Simulation summary

compound  case  functional  remark  result
single O vacancy near where Al2O3 meets the As-terminated (001) face of In0.5Ga0.5As  1.3 Å into the amorphous Al2O3 from interface 2, the lower As-terminated (001) face of In0.5Ga0.5As against Al2O3, at a site bonded to 3 Al  TASK  one site in one model; one charge is only metastable; includes a wider rearrangement of the stack; not converged with the cell's size; a lower structure may be missing; the same calculation in HSE06 missed its lab check  defect transition level (+2/+1) above EV of In0.5Ga0.5As 0.95 eV
gallium vacancy in the vicinity of the interface between a pseudomorphic In0.5Ga0.5As layer and InP(001)  In0.5Ga0.5As side of interface 1, depth 2.3 Å, 4 As first neighbours  DFT-HSE06  one site in one model; one charge is only metastable; this method missed its lab check  defect transition level (-2/-3) above EV of In0.5Ga0.5As 0.56 eV; EC − Et (-2/-3, In0.5Ga0.5As) -0.05 eV; defect transition level (-2/-3) above EV of InP 1.03 eV; EC − Et (-2/-3, InP) 0.29 eV